Computed values

We ran PET-OMat-S (machine-learned potential) on CCrN2Ti2 in I4mm, #107 (remark: not the ground state) and found that its C44 is 123.6 GPa and its Poisson's ratio (Voigt–Reuss–Hill average) is 0.247.
We ran MACE-MPA-0 (machine-learned potential) on NbTaW4 in P-3m1, #164 and found that its C44 is 139.2 GPa, its Poisson's ratio (Voigt–Reuss–Hill average) is 0.340, its polycrystalline longitudinal sound velocity is 5.355 km/s, its transverse wave speed c_T in a polycrystalline solid is 2.635 km/s and its Debye temperature from elastic wave velocities is 344.7 K.
We ran PET-MAD-S 1.6 (machine-learned potential) on CaN2Ta in R-3m, #166 and found that its C44 is 135.2 GPa, its Poisson's ratio (Voigt–Reuss–Hill average) is 0.223, its polycrystalline longitudinal sound velocity is 6.818 km/s, its transverse wave speed c_T in a polycrystalline solid is 4.069 km/s and its Debye temperature from elastic wave velocities is 583.9 K.
When Co3Cu3Ni in R3m, #160 is calculated with MACE-MPA-0 (machine-learned potential), the C44 is 61.32 GPa, the Poisson's ratio (Voigt–Reuss–Hill average) is 0.305, the polycrystalline longitudinal sound velocity is 5.518 km/s, the transverse wave speed c_T in a polycrystalline solid is 2.923 km/s and the Debye temperature from elastic wave velocities is 433.2 K.
When LaNiGa in P63/mmc is calculated with PET-OMat-S (machine-learned potential) (remark: doubtful: it relaxed to a cell whose proportions differ from the given one's by over 8%), the C44 is 20.28 GPa, the Poisson's ratio (Voigt–Reuss–Hill average) is 0.404, the polycrystalline longitudinal sound velocity is 3.599 km/s, the transverse wave speed c_T in a polycrystalline solid is 1.444 km/s and the Debye temperature from elastic wave velocities is 176.0 K.
We ran PBEsol on As4Hg2SiSn in I-4, #82 and found that its C44 is 36.52 GPa, its Poisson's ratio (Voigt–Reuss–Hill average) is 0.306, its polycrystalline longitudinal sound velocity is 3.765 km/s, its transverse wave speed c_T in a polycrystalline solid is 1.989 km/s and its Debye temperature from elastic wave velocities is 223.7 K.
We ran MACE-MPA-0+D3(BJ) (machine-learned potential) on I4K2Pt in P4/mmm, #123 and found that its C44 is 6.92 GPa, its ω_max(Γ) of the simulation cell is 184.7 cm-1, its Poisson's ratio (Voigt–Reuss–Hill average) is 0.236, its polycrystalline longitudinal sound velocity is 2.102 km/s, its transverse wave speed c_T in a polycrystalline solid is 1.235 km/s and its Debye temperature from elastic wave velocities is 117.7 K.
When SrHfPd2 in P4/mmm is calculated with MACE-MPA-0 (machine-learned potential), the C44 is 25.40 GPa, the Poisson's ratio (Voigt–Reuss–Hill average) is 0.288, the polycrystalline longitudinal sound velocity is 3.489 km/s, the transverse wave speed c_T in a polycrystalline solid is 1.904 km/s and the Debye temperature from elastic wave velocities is 225.5 K.
We ran rev-vdW-DF2 on Bi2CaO4 in R-3m, #166 and found that its C44 is -1.39 GPa.
When NiRu2Sc3 in P4/mmm, #123 is calculated with SevenNet-0 (machine-learned potential), the C44 is 24.85 GPa, the Poisson's ratio (Voigt–Reuss–Hill average) is 0.393, the polycrystalline longitudinal sound velocity is 4.838 km/s, the transverse wave speed c_T in a polycrystalline solid is 2.033 km/s and the Debye temperature from elastic wave velocities is 269.2 K.
We ran PET-OMat-S (machine-learned potential) on CuLa2NiO6 in R-3, #148 and found that its C44 is 54.50 GPa, its Poisson's ratio (Voigt–Reuss–Hill average) is 0.328, its polycrystalline longitudinal sound velocity is 5.608 km/s, its transverse wave speed c_T in a polycrystalline solid is 2.835 km/s and its Debye temperature from elastic wave velocities is 415.0 K.
When Cs2I4Te in I4/mmm, #139 is calculated with SevenNet-l3i5 (machine-learned potential), the C44 is 3.33 GPa, the Poisson's ratio (Voigt–Reuss–Hill average) is 0.274, the polycrystalline longitudinal sound velocity is 1.719 km/s, the transverse wave speed c_T in a polycrystalline solid is 0.960 km/s and the Debye temperature from elastic wave velocities is 83.38 K.
When BaAg2F12 in P-4m2 is calculated with PET-MAD-S 1.6+D3(BJ) (machine-learned potential), the C44 is 9.58 GPa, the ω_max(Γ) of the simulation cell is 617.6 cm-1 and the Poisson's ratio (Voigt–Reuss–Hill average) is 0.322.
We ran PET-OMat-S (machine-learned potential) on IrPd2Sn4 in R-3m and found that its C44 is 42.58 GPa, its Poisson's ratio (Voigt–Reuss–Hill average) is 0.356, its polycrystalline longitudinal sound velocity is 3.692 km/s, its transverse wave speed c_T in a polycrystalline solid is 1.747 km/s and its Debye temperature from elastic wave velocities is 210.3 K.
When CaGa4Ru4Sr7 in R3m, #160 is calculated with PET-OMAD-S (machine-learned potential), the C44 is 17.83 GPa, the ω_max(Γ) of the simulation cell is 255.0 cm-1, the enthalpy of mixing ΔH_mix from the R3m end members Sr2RuGa and Ca2RuGa is -7.443 meV per atom, the Poisson's ratio (Voigt–Reuss–Hill average) is 0.303, the polycrystalline longitudinal sound velocity is 3.854 km/s and the transverse wave speed c_T in a polycrystalline solid is 2.048 km/s.
We ran PBEsol on lacunar spinel GeSe8V4 and found that its C44 is 48.22 GPa, its largest local magnetic moment (spin contribution) is 0.970 μB, its Poisson's ratio (Voigt–Reuss–Hill average) is 0.248, its polycrystalline longitudinal sound velocity is 4.623 km/s, its transverse wave speed c_T in a polycrystalline solid is 2.678 km/s and its Debye temperature from elastic wave velocities is 329.0 K.
We ran MACE-MPA-0 (machine-learned potential) on BaIrGaO6 in P312 and found that its C44 is 26.89 GPa, its Poisson's ratio (Voigt–Reuss–Hill average) is 0.340, its polycrystalline longitudinal sound velocity is 4.330 km/s, its transverse wave speed c_T in a polycrystalline solid is 2.133 km/s and its Debye temperature from elastic wave velocities is 285.6 K.
When In3MgSr4 in R-3m, #166 is calculated with PET-MAD-S 1.6 (machine-learned potential), the C44 is 16.74 GPa, the ω_max(Γ) of the simulation cell is 164.5 cm-1, the Poisson's ratio (Voigt–Reuss–Hill average) is 0.224, the polycrystalline longitudinal sound velocity is 3.475 km/s, the transverse wave speed c_T in a polycrystalline solid is 2.073 km/s and the Debye temperature from elastic wave velocities is 210.9 K.
We ran PET-OMat-S (machine-learned potential) on Co5TaTi4 in P4/mmm, #123 and found that its C44 is 66.23 GPa, its Poisson's ratio (Voigt–Reuss–Hill average) is 0.349, its polycrystalline longitudinal sound velocity is 5.273 km/s, its transverse wave speed c_T in a polycrystalline solid is 2.541 km/s and its Debye temperature from elastic wave velocities is 358.1 K.
We ran PBEsol on MnSn4Te5 in I4 (remark: not the ground state) and found that its C44 is 13.75 GPa, its largest local magnetic moment (spin contribution) is 4.317 μB, its Poisson's ratio (Voigt–Reuss–Hill average) is 0.262, its polycrystalline longitudinal sound velocity is 3.453 km/s, its transverse wave speed c_T in a polycrystalline solid is 1.962 km/s and its Debye temperature from elastic wave velocities is 210.1 K.
We ran PET-OMAD-S (machine-learned potential) on Al2As2In4P3Sb in R3, #146 and found that its C44 is 23.81 GPa, its ω_max(Γ) of the simulation cell is 367.7 cm-1, its enthalpy of mixing ΔH_mix from the R3 end members In4Al2P3As3 and In4Al2P3Sb3 is 5.357 meV per atom, its Poisson's ratio (Voigt–Reuss–Hill average) is 0.301, its empirical-model Hv is 4.130 GPa and its polycrystalline longitudinal sound velocity is 4.517 km/s.
When Cu4Pd in C2/m, #12 is calculated with MEAM (force field), the C44 is 79.04 GPa, the Poisson's ratio (Voigt–Reuss–Hill average) is 0.354, the polycrystalline longitudinal sound velocity is 4.720 km/s, the transverse wave speed c_T in a polycrystalline solid is 2.244 km/s and the Debye temperature from elastic wave velocities is 328.7 K.
When PdW2 in P4/nmm, #129 is calculated with PET-OMat-S (machine-learned potential), the C44 is 90.98 GPa, the Poisson's ratio (Voigt–Reuss–Hill average) is 0.352, the polycrystalline longitudinal sound velocity is 4.650 km/s, the transverse wave speed c_T in a polycrystalline solid is 2.220 km/s and the Debye temperature from elastic wave velocities is 296.3 K.
When Mo7Ta in R-3m, #166 is calculated with EAM (force field), the C44 is 121.2 GPa, the Poisson's ratio (Voigt–Reuss–Hill average) is 0.304, the polycrystalline longitudinal sound velocity is 6.096 km/s, the transverse wave speed c_T in a polycrystalline solid is 3.235 km/s and the Debye temperature from elastic wave velocities is 428.4 K.
We ran SevenNet-l3i5 (machine-learned potential) on Na5HCl4 in I4/mmm and found that its C44 is 11.69 GPa, its Poisson's ratio (Voigt–Reuss–Hill average) is 0.253, its polycrystalline longitudinal sound velocity is 4.626 km/s, its transverse wave speed c_T in a polycrystalline solid is 2.660 km/s and its Debye temperature from elastic wave velocities is 313.4 K.
When Zr3Ti3NbN7 in R3m is calculated with MACE-MPA-0 (machine-learned potential), the C44 is 161.6 GPa and the Poisson's ratio (Voigt–Reuss–Hill average) is 0.287.
When ClEuH in P4/nmm, #129 is calculated with r2SCAN, the C44 is 31.59 GPa, the largest local magnetic moment (spin contribution) is 6.803 μB, the Poisson's ratio (Voigt–Reuss–Hill average) is 0.240, the polycrystalline longitudinal sound velocity is 3.859 km/s, the transverse wave speed c_T in a polycrystalline solid is 2.258 km/s and the Debye temperature from elastic wave velocities is 281.4 K.
When Bi2S2Te in R3m, #160 is calculated with PET-OMAD-S+D3(BJ) (machine-learned potential), the C44 is 32.14 GPa and the Poisson's ratio (Voigt–Reuss–Hill average) is 0.299.
When Al2CdSc in I4/mmm, #139 is calculated with PET-OMAD-S (machine-learned potential), the C44 is 38.90 GPa, the ω_max(Γ) of the simulation cell is 302.6 cm-1, the Poisson's ratio (Voigt–Reuss–Hill average) is 0.281, the polycrystalline longitudinal sound velocity is 5.097 km/s, the transverse wave speed c_T in a polycrystalline solid is 2.813 km/s and the Debye temperature from elastic wave velocities is 354.7 K.
We ran r2SCAN on KNaCa2Br6 in R3 and found that its C44 is 11.37 GPa, its ω_max(Γ) of the simulation cell is 204.2 cm-1, its Poisson's ratio (Voigt–Reuss–Hill average) is 0.327, its polycrystalline longitudinal sound velocity is 3.337 km/s, its transverse wave speed c_T in a polycrystalline solid is 1.691 km/s and its Debye temperature from elastic wave velocities is 175.5 K.
We ran PET-OMAD-S (machine-learned potential) on In2NTi6 in P4/mmm, #123 and found that its C44 is 62.67 GPa and its Poisson's ratio (Voigt–Reuss–Hill average) is 0.321.
We ran MACE-MPA-0 (machine-learned potential) on MnNi4Si2Ge4 in I-42m and found that its C44 is 47.84 GPa, its ω_max(Γ) of the simulation cell is 403.0 cm-1, its enthalpy of mixing ΔH_mix from the I-42m end members MnNi4Ge6 and MnNi4Si6 is -6.766 meV per atom, its Poisson's ratio (Voigt–Reuss–Hill average) is 0.337, its polycrystalline longitudinal sound velocity is 5.387 km/s and its transverse wave speed c_T in a polycrystalline solid is 2.670 km/s.